First-principles data

According to PBEsol on r²SCAN+rVV10 geometries, a free-standing (011) slab of monoclinic (P21/c) ZrO2 with 8 cation layers (under +3% biaxial strain, clean surfaces) (remark: not checked against measurements) has a surface energy per unit area (mean of both faces, relative to the equally strained crystal) of 1.37 J m⁻², a total energy referenced to the zero-strain bulk monoclinic phase (space group P21/c) of 488.9 meV per cation, a total energy of the uncleaved crystal at matching strain relative to that of undeformed monoclinic bulk (space group P21/c) of 60.1 meV per cation and a magnitude of the vacuum-level offset between the two faces of 0.00 eV.
According to LDA on r²SCAN+rVV10 geometries, a free-standing rock-salt (Fm-3m) MgO(100) slab with 8 cation layers ((2×2) surface cell of 35 Å², 1 H2O adsorbed per side) (remark: the same calculation in r2SCAN+rVV10 missed its lab check) has a surface energy per unit area (mean of both faces, relative to the crystal and free H2O at 0 K) of 0.81 J m⁻² and an average adsorption energy E_ads per H2O molecule, referenced to the clean slab (negative if favourable) of -0.832 eV.
According to r²SCAN on r²SCAN+rVV10 geometries, a free-standing (-111) slab of monoclinic (P21/c) Hf0.5Zr0.5O2 with 3 cation layers (Hf/Zr alternating plane by plane, after adsorption of 4 H2O per side per 44 Å² cell) (remark: the same calculation in r2SCAN+rVV10 missed its lab check) has a surface energy per unit area (mean of both faces, relative to the crystal and free H2O at 0 K) of -0.42 J m⁻² and an average adsorption energy E_ads per H2O molecule, referenced to the clean slab (negative if favourable) of -1.112 eV.
According to r²SCAN on r²SCAN+rVV10 geometries, a free-standing (100) film of 6 cation layers cut from rutile (P42/mnm) GeO2 (bare) (remark: not checked against measurements) has a surface energy per unit area (mean of both faces) of 1.19 J m⁻², a relative energy with respect to the bulk rutile phase (P42/mnm) of 314.4 meV per cation and a magnitude of the vacuum-level offset between the two faces of 0.00 eV.
According to HSE06 on r²SCAN+rVV10 geometries, a free-standing (001) slab of monoclinic (P21/c) HfO2 with 6 cation layers (NH3 uptake: 1 per 26 Å² per face) (remark: not checked against measurements) has a surface energy per unit area (mean of both faces, relative to the crystal and free NH3 at 0 K) of 0.83 J m⁻², an excess energy over the bulk monoclinic (P21/c) polymorph and free NH3 molecules at 0 K of 228.7 meV per cation and an average adsorption energy E_ads per NH3 molecule, referenced to the clean slab (negative if favourable) of -1.280 eV.
At the optB88-vdW//rev-vdW-DF2 level, the (111) surface of CuAl2 [I4/mcm] (outer planes as cut: Cu2/Al/Al2/Al at depths of 0.0/0.2/0.8/1.4 Å, axes: 6.0 × 6.0 × 4.9 Å) (remark: not checked against measurements) shows a surface energy per unit area (at mid-range chemical potentials) of 1.44 J m⁻².
At the PBEsol on r²SCAN+rVV10 geometries level, a free-standing slab model of the anatase (I41/amd) TiO2 (112) surface containing 6 cation layers (H2O uptake: 4 per 29 Å² per face) (remark: the same calculation in r2SCAN+rVV10 missed its lab check) shows a surface energy per unit area (mean of both faces, relative to the crystal and free H2O at 0 K) of -1.02 J m⁻² and an average adsorption energy E_ads per H2O molecule, referenced to the clean slab (negative if favourable) of -0.864 eV.
According to RPBE//rev-vdW-DF2, the (100) surface of Rh2Si [Pnma] (outer planes as cut: Rh/Rh/Rh/Si at depths of 0.0/0.3/1.0/1.3 Å, axes: 5.5 × 3.9 × 7.4 Å) (remark: not checked against measurements) has a surface energy per unit area (at mid-range chemical potentials) of 2.09 J m⁻².
At the PBEsol on r²SCAN+rVV10 geometries level, a freestanding corundum-type Al2O3 (α phase, R-3c) nanosheet with (11-20) faces and a thickness of 6 cation layers (Miller indices referred to a 4.8 × 4.8 × 13.0 Å cell, 2 HF adsorbed per 36 Å² surface cell on each side) (remark: not checked against measurements) shows a surface energy per unit area (mean of both faces, relative to the crystal and free HF at 0 K) of -0.02 J m⁻², an energy relative to bulk corundum (α phase, R-3c) and isolated HF at 0 K of -4.0 meV per cation and an average adsorption energy E_ads per HF molecule, referenced to the clean slab (negative if favourable) of -2.416 eV.